DFT results

MACE-MPA-0+D3(BJ) (machine-learned potential) predicts that ordered In₀.₅Ga₀.₅S₀.₅Se₀.₅ (space group P-6m2, No. 187) (at 6 GPa) (remark: without LO-TO splitting) has a highest optical phonon frequency at Γ of 339 1/cm.